Simulation summary

- LiMgInO3 [Imm2]: HSE06+BSE index of refraction at 589 nm (excitons included) 2.045
- ScAl3N4 [Amm2], -1% biaxial strain in the (010) plane: G0W0+BSE index of refraction at 589 nm (excitons included) 2.336
- SrCa5O6 [C2/m]: G0W0+BSE index of refraction at 589 nm (excitons included) 1.936
- HfSnO4 [P2/c]: HSE06+BSE index of refraction at 589 nm (excitons included) 2.041
- β-TaNO, +1.6% biaxial strain in the (010) plane: HSE06+BSE index of refraction at 589 nm (excitons included) 2.957
- zinc blende MgSe, +2.4% biaxial strain in the (001) plane, other dimensions held: HSE06+BSE index of refraction at 589 nm (excitons included) 2.466 [expt.: unstrained MgSe (phase not stated): refractive index 2.44 (at 589 nm)]
- A-type Y2O3 [P-3m1], +1.5% uniaxial strain along [1-100]: HSE06+BSE index of refraction at 589 nm (excitons included) 2.171 [expt.: unstrained Y2O3 (Ia-3): refractive index 1.92 (average index)]
- Mg5ZnO6 [P4/mmm], +3% biaxial strain in the (001) plane: HSE06+BSE index of refraction at 589 nm (excitons included) 1.883